Calculated properties

defect chalcopyrite cadmium gallium selenide (space group I4̄, No. 82), -0.75% biaxial strain in the (110) plane / r2SCAN / harmonic mean of the directional hole effective masses 0.376 mₑ / strain energy 0.851 meV/atom / mean biaxial stress (tension positive) -0.579 GPa
magnesium diselenite (space group C2/c, No. 15), +2.4% uniaxial strain along [001] / PET-OMat-S+D3(BJ) (machine-learned potential) / average volume per atom 13.6 A^3/atom
In4GaAlN6 (space group Cm), +2% uniaxial strain along [001] / HSE06@PBE / theoretical Eg^dir 1.264 eV
Hg₂CrGe₂ (space group Imm2, No. 44) / PBEsol / average volume per atom 21.3 A^3/atom
Sr₃HfTi₂O₉ (space group P4/mmm, No. 123), -0.5% biaxial strain in the (100) plane / PBEsol / strain energy 0.910 meV/atom / mean biaxial stress (tension positive) -2.074 GPa
NbMoAl10 (space group R-3) / MS2 / D(E) averaged from about 0.4 eV below to about 0.4 eV above EF 0.213 states/eV per atom
cadmium diphosphide (space group I4₁22, No. 98), +4.5% shear strain between [110] and [001] / GLLB-SC / effective mass of electrons 0.31 mₑ
SiGe (space group Cm, No. 8), +0.8% biaxial strain in the (001) plane / Tersoff (force field) / strain energy 1.687 meV/atom / mean biaxial stress (tension positive) 1.567 GPa
Ni2PCl (space group P-4m2) / BLYP (remark: without LO-TO splitting) / ω_max(Γ) 449 cm^-1
Ge₇Sn (space group P3m1, No. 156), +3% biaxial strain in the (0001) plane, other dimensions held / SevenNet-l3i5 (machine-learned potential) / strain energy 15.88 meV/atom / mean biaxial stress (tension positive) 3.164 GPa
AuAlO₃ (space group C2/c, No. 15) / r2SCAN (remark: doubtful: it includes the strain energy of another functional's geometry) / enthalpy of formation -1.51 eV atom⁻¹
La₂LuAlO₆ (space group C2/m, No. 12), -1.6% uniaxial strain along [001] / TPSS / theoretical band gap 3.95 eV
Cu₂SbBr (space group P3m1, No. 156) / PBE / D(E) averaged from about 0.2 eV below to about 0.2 eV above EF 0.285 states/eV per atom
Y₂GaSn₂As (space group Amm2, No. 38) / PET-OMAD-S (machine-learned potential) / B0 69 GPa
Li₂TiMoO₆ (space group R3, No. 146), -1.5% biaxial strain in the (11-20) plane / PBE / harmonic mean of the directional hole effective masses 2.080 mₑ / strain energy 3.262 meV/atom / mean biaxial stress (tension positive) -3.306 GPa
HgZnSeTe (space group R3m, No. 160) / PBE / softest optical mode frequency at q = 0 (negative if unstable) 29.62 cm^-1
Cd₄HgZnS₆ (space group Cm, No. 8), at 3 GPa / LDA / harmonic mean of the directional hole effective masses 0.214 mₑ
alpha-Zr (space group P63/mmc), +1% biaxial strain in the (10-10) plane / PBEsol / D(E) averaged from about 0.2 eV below to about 0.2 eV above EF 1.054 states/eV per atom / average Fermi velocity 3.315 10⁵ m/s / strain energy 2.154 meV/atom / mean biaxial stress (tension positive) 1.584 GPa
CdHg₂Zn₂S₅ (space group Imm2, No. 44), +1.5% biaxial strain in the (010) plane, other dimensions held / PBE / effective mass of electrons 0.07 mₑ
AgCu₃In₂ (space group Amm2, No. 38), -1.2% biaxial strain in the (001) plane / MACE-MPA-0 (machine-learned potential) / strain energy 1.120 meV/atom / mean biaxial stress (tension positive) -0.888 GPa
AlInN2 (space group P4/nmm) / PET-OMAD-S (machine-learned potential) / Voigt–Reuss–Hill shear modulus 125.5 GPa / VRH Young's modulus 309.4 GPa / C11 425.6 GPa / C12 43.60 GPa / C13 122.2 GPa / C33 313.5 GPa
Au₂CuSn₃ (space group P3̄m1, No. 164), -1% uniaxial strain along [1-100] / PET-OMat-S (machine-learned potential) / strain energy 0.408 meV/atom / uniaxial tensile stress (negative in compression) -0.567 GPa
HfSnCl₈ (space group P2, No. 3) / PET-OMat-S+D3(BJ) (machine-learned potential) / softest optical mode frequency at q = 0 (negative if unstable) 39.61 cm^-1
Mn₂FeNi₉ (space group P4/mmm, No. 123) / LDA / D(E) averaged from about 0.4 eV below to about 0.4 eV above EF 1.021 states/eV per atom / spin polarization P close to the Fermi level -5.50 % / largest atomic spin magnetic moment 3.034 μ_B